DFT results

A (100)-oriented surface of Sc2S2Se (Immm) (thickness t = 3.7 Å) was studied in PBEsol, where its theoretical minimum direct band gap equals 1.664 eV.
Within LDA, a (10-10) film of CoNiGe (about 11 Å thick (on the ordered crystal's own axes)) is found to have a N(E) within ~0.2 eV of EF of 1.121 states/eV per atom, a degree of spin polarisation around EF of -29.58 % and a largest on-site spin moment of 0.987 μ_B.